rhodium aluminide (RhAl) [Pm3̄m], random substitution of aluminum by rhodium, 11.8 per 100 lattice sites, or 24% of the Al sites; LDA on PBEsol geometries (remark: a cell changed shape, which a film might not allow); g(E_F), electronic density of states per atom at the Fermi level: 0.87 states/(eV atom)